Simulation summary

Within r²SCAN, GaZn8Ca3 (R3m) is found to have a formation energy of -0.2 eV/atom.
Within r2SCAN+U, K2SrCuN6O12 (Fmmm) is found to have a formation energy of -0.9 eV/atom.
Within r²SCAN, Ga3CuCa2 (Cm) is found to have a formation energy of -0.5 eV/atom.
CsBiCdBr6 (P312) was studied in r2SCAN+rVV10, where its formation energy equals -1.2 eV/atom.
Within r²SCAN, RuK2Rb2O4 (C2/m) is found to have a formation energy of -1.4 eV/atom.
Within r²SCAN, In5Pt2Sr (Immm) is found to have a formation energy of -0.6 eV/atom.
Within r2SCAN+rVV10, Na2K3RbI6 (C2/m) is found to have a formation energy of -1.6 eV/atom.
AlZn3Ag12 (P4/mmm) was studied in r²SCAN, where its formation energy equals 0.0 eV/atom.
SnMgSc (P63/mmc) was studied in r²SCAN, where its formation energy equals -0.5 eV/atom.
Within r2SCAN+U, ErCuTe2O6Cl (P21/c) is found to have a formation energy of -1.8 eV/atom.
RuCs6F12 (R-3) was studied in r²SCAN, where its formation energy equals -2.5 eV/atom.
Within r²SCAN, PdSc3O (I4/mcm) is found to have a formation energy of -1.7 eV/atom.
Within r2SCAN+rVV10, Sc3Te4 (R3m) is found to have a formation energy of -1.4 eV/atom.
Within r²SCAN, Ga2Nb4CN (P-3m1) is found to have a formation energy of -0.7 eV/atom.
Within r²SCAN, Pd4Y3Ca3 (Amm2) is found to have a formation energy of -0.7 eV/atom.
CrLiGeS3 (P21/m) was studied in r2SCAN+rVV10, where its formation energy equals -1.0 eV/atom.
Within r2SCAN+rVV10, MoBaO4Cl (C2/m) is found to have a formation energy of -2.3 eV/atom.
Within r²SCAN, Au6Cu5Pt (Immm) is found to have a formation energy of -0.1 eV/atom.
Within r²SCAN, PaSc2CaS6 (R3) is found to have a formation energy of -2.1 eV/atom.
Within r2SCAN+U, MoLaRa2O6 (C2/m) is found to have a formation energy of -2.9 eV/atom.
PaCrSe4 (C2/c) was studied in r²SCAN, where its formation energy equals -1.2 eV/atom.
Within r2SCAN+U, VOF2 (P1) is found to have a formation energy of -2.9 eV/atom.
ZnFe3(P2O7)2 (P21/c) was studied in r2SCAN+U, where its formation energy equals -2.2 eV/atom.
PtPuGe (Imm2) was studied in r²SCAN, where its formation energy equals -1.0 eV/atom.